Calculated properties

We ran r2SCAN-L on CdCs2Ge3S8 (P2_12_12_1) and found that its heat of formation is -0.81 eV/atom.
We ran rVV10 on EuKSiS4 (P2_1) and found that its heat of formation is -1.36 eV/atom.
We ran r2SCAN+rVV10 on InHg7S6Cl5 (P-1) and found that its heat of formation is -0.62 eV/atom.
We ran DFT-r2SCAN on D022 VNi3 (I4/mmm) and found that its heat of formation is -0.23 eV/atom.